Computed values

CAM-B3LYP run on BaHfAsPO8 (Cm) finished: computed band gap = 9.62 eV
r²SCAN run on YRhSb (F-43m) finished: computed band gap = 0.00 eV
MACE-MPA-0 (machine-learned potential) run on Hf3AlN2 (P6_3/mmc), zinc-for-aluminum substitution, 1/8 substitution finished: substitutional energy = 0.37 eV
r²SCAN run on Au4Cu4Sn (I4/m), (001) facet, 6.5 Å thin film (remark: doubtful) finished: electronic density of states near the Fermi level (within about 0.2 eV) = 0.411 states/eV per atom
SOGGA11 run on BaSrSe2O6 (R-3), neutral hydrogen in an interstitial position, pure-element reservoirs, 30-atom supercell (remark: doubtful: it includes the strain energy of another functional's geometry) finished: defect formation energy = 1.22 eV
MACE-MPA-0 (machine-learned potential) run on Zr3RhNi2Ga3 (P-62m) finished: lowest optical phonon frequency at Γ (imaginary shown as negative) = 115.2 1/cm
LDA run on NaYSSe (R3m) finished: reciprocal of the direction-averaged inverse hole effective mass = 0.496 m_0
LDA run on Al4Zr2C5 (R-3m), sodium-for-zirconium substitution, 1/6 substitution finished: electronic density of states near the Fermi level (within about 0.4 eV) = 0.340 states/eV per atom
LDA run on Bi2Sb2SeTe5 (C2/m), neutral Sb vacancy, 40-atom cell (remark: doubtful) finished: M_tot per cell = 0.000 μ_B, largest local magnetic moment (spin contribution) = 0.000 μ_B
r²SCAN run on Bi3InTe6 (Cmc21) finished: formation energy = -0.20 eV atom⁻¹
r²SCAN run on Y2WO6 (P42/mnm) finished: computed largest energy gap near the Fermi level = 3.060 eV, computed energy separation between the highest filled and lowest empty states = 3.060 eV
HSE06 run on La6IrCo (R-3), ruthenium-for-cobalt substitution, 1/4 substitution finished: substitutional energy = -1.41 eV
r2SCAN+SOC run on Ti3Ta2C4 (C2/m), (001) facet, 6.5 Å thin film finished: electronic density of states near the Fermi level (within about 0.2 eV) = 0.647 states/eV per atom
r2SCAN+rVV10 run on In2TeSe (P-3m1) finished: reciprocal of the direction-averaged inverse hole effective mass = 0.196 m_0
LDA run on In2GaBSb4 (Pmm2), neutral gallium on the indium site, cell size N_atoms = 32 finished: electronic density of states near the Fermi level (within about 0.4 eV) = 0.088 states/eV per atom
SOGGA run on HfTaN2 (P-3m1), Zr substituting for Hf, 1 in 9 finished: substitutional energy = 0.00 eV
OFR2 run on Sc7AlN8 (Pmmm), neutral nitrogen vacancy (site 4 of 4), pure-element reservoirs, 32-atom supercell (remark: doubtful: it includes the strain energy of another functional's geometry) finished: defect formation energy = 3.69 eV
BEEF-vdW run on MnSb4Se7 (C2/m), neutral antimony vacancy (6-fold site), pure-element reservoirs, 36-atom supercell (remark: not the ground state; doubtful: it includes the strain energy of another functional's geometry) finished: defect formation energy = 1.47 eV
GGA-PBEsol run on CaZnIn2N2 (Imma) finished: formation energy = -0.10 eV atom⁻¹
LDA run on Y6SbTe3S2 (C2/m), neutral Te vacancy (site 1 of 2), 36-atom cell finished: electronic density of states near the Fermi level (within about 0.4 eV) = 0.464 states/eV per atom
r²SCAN run on UPS (P4/nmm), (100) surface, 5.6 Å film (remark: doubtful: it includes the strain energy of another functional's geometry) finished: specific surface energy = 1.17 J m⁻²
r²SCAN run on FeRhCu2 (I-4m2), (100) facet, 3.7 Å thin film (remark: doubtful) finished: spin polarization around the Fermi energy = -32.63 %
r²SCAN run on YSc2AlN4 (R-3m), neutral aluminum vacancy, cell size N_atoms = 32 finished: average outward breathing displacement of the defect's nearest neighbours = 0.126 Å, maximum atomic displacement in the host lattice = 0.133 Å
MACE-MPA-0 (machine-learned potential) run on GdOs2 (P6_3/mmc), (10-10) facet, 4.6 Å thin film finished: specific surface energy = 1.72 J m⁻²
r2SCAN+rVV10 run on Sc4Ir2Rh (R-3m), (0001) facet, 14.6 Å thin film finished: electronic density of states near the Fermi level (within about 0.2 eV) = 0.553 states/eV per atom
GGA-PBEsol run on Ni2AuIn4 (R-3m) finished: bulk modulus K = 95 GPa
HSE06 run on YZrP2 (R-3m), (10-10) facet, 11.0 Å thin film finished: electronic density of states near the Fermi level (within about 0.2 eV) = 0.412 states/eV per atom
GGA-PBEsol run on Nb2Se, (100)-oriented slab, roughly 14 Å in thickness, outermost Nb sites occupied by Ta finished: electronic density of states near the Fermi level (within about 0.2 eV) = 0.511 states/eV per atom
GGA-PBEsol run on Ti4VAl2C3 (R3m), neutral carbon vacancy (site 2 of 3), pure-element reservoirs, 40-atom supercell finished: defect formation energy = 2.30 eV
r²SCAN run on LaFe2Si (R3m), (11-20) facet, 3.9 Å thin film finished: electronic density of states near the Fermi level (within about 0.2 eV) = 0.824 states/eV per atom, spin polarization around the Fermi energy = -43.54 %, largest local magnetic moment (spin contribution) = 2.622 μ_B
HSE06 run on MoReS4, neutral molybdenum vacancy (site 1 of 2) in a sheet, cell size N_atoms = 36 (remark: doubtful: a missing or small moment may come from starting with too little spin, or none) finished: computed energy separation between the highest filled and lowest empty states = 0.000 eV
GGA-PBEsol run on ZrPt5Zn4 (P4/mmm), (110) facet, 6.1 Å thin film finished: workfunction = 4.59 eV